Computed values

The reaction HfCp(NMe2)3 → C11H22HfN3* + H* (by C-H scission; HfCp(NMe2)3 = (cyclopentadienyl)tris(dimethylamido)hafnium) at a full inhibitor layer of aniline (bound by aniline → C6H6N* + ½ H2; 2.0 per nm²) on clean W(110) surface (1.48 nm² surface unit cell) was studied in r2SCAN+rVV10, where its C–H distance of the forming or breaking bond in the activated complex equals 1.43 Å, its H–W distance of the forming or breaking bond in the activated complex equals 1.85 Å and its C–W distance of the forming or breaking bond in the activated complex equals 2.33 Å.
The reaction HfCp(NMe2)3 → C11H22HfN3* + H* (by C-H scission; HfCp(NMe2)3 = (cyclopentadienyl)tris(dimethylamido)hafnium) at a full inhibitor layer of thiophene (bound by thiophene → C4H4S*; 2.5 per nm²), less one molecule per cell, on clean Ru(0001) surface (1.57 nm² surface unit cell) was studied in r2SCAN+rVV10, where its C–H distance of the forming or breaking bond in the activated complex equals 1.54 Å, its H–Ru distance of the forming or breaking bond in the activated complex equals 2.06 Å and its C–Ru distance of the forming or breaking bond in the activated complex equals 3.33 Å.
The reaction HfCp(NMe2)3 → C11H22HfN3* + H* (by C-H scission; HfCp(NMe2)3 = (cyclopentadienyl)tris(dimethylamido)hafnium) at a full inhibitor layer of acetic acid (bound by AcOH → C2H3O2* + ½ H2; 6.7 per nm²) on clean Cu(111) surface (1.48 nm² surface unit cell) was studied in r2SCAN+rVV10 (remark: the inhibitors move aside, over an unknown barrier), where its C–H distance of the forming or breaking bond in the activated complex equals 1.91 Å, its H–Cu distance of the forming or breaking bond in the activated complex equals 2.23 Å and its C–Cu distance of the forming or breaking bond in the activated complex equals 3.62 Å.